TaSbSe$_5$ [I4mm, no. 107] by DFT (LDA) (remark: doubtful: it includes the strain energy of another functional's geometry) => formation energy 0.15 eV per atom